Calculations on hexagonal La1 Pd1 Sb1 (space group P63mc, No. 186) with r2SCAN+rVV10 yield a Vzz at the La nucleus of -0.33 ×10²¹ V/m², a η of the EFG at La of 0.00, a La quadrupolar coupling constant CQ (absolute value) of 1.65 MHz, a highest La NQR frequency of 0.353 MHz, a Vzz at the Pd nucleus of 13.2 ×10²¹ V/m² and a η of the EFG at Pd of 0.00.

With r2SCAN, we obtain for LaSn3 (space group P63/mmc) a Vzz at the La nucleus of 6.23 ×10²¹ V/m², a η of the EFG at La of 0.00, a La quadrupolar coupling constant CQ (absolute value) of 31.0 MHz, a highest La NQR frequency of 6.65 MHz, a Vzz at the Sn nucleus of -10.7 ×10²¹ V/m² and a η of the EFG at Sn of 0.29.

With r2SCAN, we obtain for La2PdCu6Al3 (space group P2/m) a Vzz at the La nucleus of 4.48 ×10²¹ V/m², a η of the EFG at La of 0.11, a La quadrupolar coupling constant CQ (absolute value) of 22.3 MHz, a highest La NQR frequency of 4.77 MHz, a Vzz at the Pd nucleus of 8.42 ×10²¹ V/m² and a η of the EFG at Pd of 0.79.

With r2SCAN+rVV10, we obtain for tetragonal Cl4 F1 Pa1 (space group I4/m, No. 87) a Vzz at the Pa nucleus of 12.5 ×10²¹ V/m², a η of the EFG at Pa of 0.00, a Vzz at the Cl nucleus of 3.74 ×10²¹ V/m², a η of the EFG at Cl of 0.69, a Cl quadrupolar coupling constant CQ (absolute value) of 7.39 MHz and a highest Cl NQR frequency of 3.98 MHz.